When Ba3Ir4Zn2 (space group C2/m) is calculated with r²SCAN, the atomic volume is 24.3 A^3/atom. We ran r2SCAN+rVV10 on CaYBi (space group No. 139) and found that its d_NN(Ca–Bi) is 3.24 Å and its d_NN(Y–Bi) is 3.30 Å.